Computed values

According to r²SCAN, an O atom (bonded to 1 In and 3 Zn; 3.94 Å from the defect) at an O vacancy holding two H (charge 0; as two H on metals; the missing O was bonded to 1 In, 1 Ga and 1 Zn; nearest metals Ga at 1.8 Å, Zn at 2.2 Å, In at 2.3 Å, Zn at 2.8 Å and Ga at 3.6 Å) in amorphous InGaZnO4 (remark: not checked against measurements; a learned potential made the glass; includes a lasting rearrangement of the glass; with the core hole its sign may differ) has an initial-state contribution to the O 1s binding energy shift from the average over O atoms in the defect-free film of -0.31 eV and an initial-state contribution to the O 1s binding energy shift, referenced to the same atom with no defect present of 0.16 eV.
According to PBEsol on r2SCAN geometries, Ta-site Co in Ta$_{2}$N (P-31m) (remark: not checked against measurements) has a solution energy of Co relative to bulk Co and bulk Ta of 2.43 eV.
At the r2SCAN+rVV10 level, the reaction EtI → I* + C2H5* (EtI = iodoethane) on bare Ru(0001) (1.01 nm² cell) (remark: this method missed its lab check on barriers) shows a ΔE‡ (from the adsorbed state) of 0.15 eV and a transition-state level, with the zero of energy at the separated reactants of -1.47 eV.
According to transition-state theory on rev-vdW-DF2//r2SCAN+rVV10, the reaction O-[C4H12NSi]* + MoO2Cl2 → O-MoOCl2(O[C4H12NSi])* at a full inhibitor layer of (dimethylamino)trimethylsilane (bound by SiMe3(NMe2) → SiC4H12N* + CH3*; 0.9 per nm²) on amorphous Al$_{2}$O$_{3}$ with no terminating surface groups (1.11 nm² supercell, gas pressure 10 Pa) (remark: not checked against measurements; an unconfirmed saddle; one patch of a glass that a learned potential made; with estimated vibrations) has a decadic logarithm of the rate coefficient in s⁻¹ for reaction out of the adsorbed state at 400 °C of -7.2.
At the rev-vdW-DF2//r2SCAN+rVV10 level, the reaction NH2* + BuSH → SBu* + NH3 (BuSH = butanethiol) on NH$_{2}$/OH/NH-terminated amorphous Si$_{2}$N$_{2}$O (1.7, 3.4 and 3.4 groups/nm², respectively) (lateral cell area: 1.18 nm²) (remark: not checked against measurements; its edge-sharing tetrahedra may be unusually reactive; one patch of a glass that a learned potential made; the gaseous product is hardly bound there; the slab has a lower form) shows a reaction energy with the products still adsorbed, referenced to the separated reactants of -0.28 eV.
At the r2SCAN+rVV10 + spin-orbit coupling level, Y substitutional at the Mo site of freestanding single-layer 2H-MoS$_{2}$ (remark: such values missed their lab check) shows a (1+/0) thermodynamic transition level above the valence band edge of -0.20 eV, a donor ionization energy (1+/0) of 1.93 eV, a (+1/0) charge transition level relative to the vacuum level of -6.32 eV, an acceptor ionization energy (0/1−) of 0.71 eV, a (0/1−) thermodynamic transition level below the conduction band edge of 1.02 eV and a (0/-1) charge transition level relative to the vacuum level of -5.41 eV.
At the RPBE level, a threefold-coordinated C atom on a top-layer Si site (three C neighbors, one dangling bond) near the polar 4H-SiC/SiO$_{2}$ interface in model 4 (0.9 Å into the 4H-SiC from interface 1, the Si face, (0001), of 4H-SiC against SiO2, total charge 0, reaction: C-H + HF → C-F + H2) (remark: one path at one site in one model; an end point may not be fully relaxed; not checked against measurements) shows a reaction energy ΔE$_{r}$ (E$_{FS}$ − E$_{IS}$) of 1.00 eV.
At the GGA-PBEsol level, migration of the Mn interstitial in beta-Ga$_{2}$O$_{3}$ (C2/m) (path: the lowest for long-range travel along one line, charge +2) (remark: a rival form or path lies close; not checked against measurements) shows a ΔV$_{m}$ (> 0 if the migration barrier rises under compression) of -3.4 Å^3.